DFT results

LDA run on MoO6W (P4mm), N at the O position (next to 1 W), 4.17% N-doped (remark: doubtful: the moment doesn't fit the electron count, so bands are partly filled on this k-mesh) finished: net spin magnetic moment per cell = 1.167 μB, largest atomic spin magnetic moment = 0.568 μB
PBE run on Al2NP (R3m), neutral N vacancy, 28-atom cell, from the pure elements finished: defect formation energy = 3.2 eV
rev-vdW-DF2 run on aluminum thiophosphate (I222), I at the S position, 25% I-doped (remark: doubtful) finished: net spin magnetic moment per cell = 0.159 μB, largest atomic spin magnetic moment = 0.031 μB
PBE run on GaPt, (110) film, thickness ≈ 10 Å finished: electronic density of states near the Fermi level (within about 0.2 eV) = 0.368 states/eV per atom